First-principles data

Fe2TaGe (space group Fm-3m) | mBEEF | magnetic moment 0.25 μB per atom
Zr3Ge3N8 (space group R-3m) | r2SCAN | volume 11.9 Å³ per atom
Rb2Ga2SiGe (space group P-6m2), +1% biaxial strain in the (0001) plane | HSE06 | calculated band gap 0.59 eV
MnIr3 (space group P4/mmm) | r2SCAN (remark: not the ground state) | density of states within about 0.4 eV of the Fermi level 0.932 states/eV per atom | largest spin moment on one atom 3.465 μB
cassiterite (SnO2), +3% shear strain between [001] and [110] | rigid-ion Morse (force field) | energy relative to the unstrained cell 4.217 meV/atom | shear stress 3.763 GPa
Ba2N2Br (space group C2/c) | LDA | density of states within about 0.2 eV of the Fermi level 0.482 states/eV per atom
Pt2AuIn (space group P4/mmm) | r2SCAN | volume 16.8 Å³ per atom
PoAlGaSe4 (space group I-4) | SCAN+rVV10 | electron effective mass 0.28 electron masses
Ag4CaP2 (space group R-3m) | LDA | density of states within about 0.2 eV of the Fermi level 0.114 states/eV per atom
Ti2MoPt (space group Fm-3m) | TM | formation energy -0.63 eV per atom
Mg2Zn3SSe4 (space group R3m) | LDA | hole mass (harmonic mean over directions) 0.319 m_e
Pb3CdTe4 (space group Pmmm), -2% biaxial strain in the (001) plane | HISS+SOC | volume 31.7 Å³ per atom
Ba2YO4 (space group I4/mmm) | HSE06 | formation energy -2.61 eV per atom
LiCaCoH6 (space group F-43m), -1% biaxial strain in the (110) plane | HSE06 | calculated band gap 4.45 eV
SnZrSe4 (space group I-4) | PET-OMat-S (machine-learned potential) | formation energy -0.65 eV per atom
Ni5PtCu4Ga2 (space group C2/m) | PBEsol | formation energy -0.20 eV per atom